Simulation summary

r2SCAN+rVV10 gives the reaction O-H* + SiHCl3 → O-SiHCl2* + HCl on amorphous SiO$_2$ surface with an OH density of 4.1 nm⁻² (1.45 nm² surface unit cell) (remark: one patch of a glass that a learned potential made; the reference surface relaxed to a lower form; the slab has a lower form) a d$_{TS}$(H–Cl) of the bond formed in the reaction of 2.19 angstrom, a d$_{TS}$(Si–O) of the bond formed in the reaction of 1.76 angstrom, a d$_{TS}$(O–H) of the bond cleaved in the reaction of 1.02 angstrom, a d$_{TS}$(Si–Cl) of the bond cleaved in the reaction of 2.87 angstrom, a minimum possible magnitude of the transition state's imaginary frequency of 71 cm⁻¹ and a ΔE$_{ZPE}$ of the transition state with respect to the isolated reactants of 0.00 eV.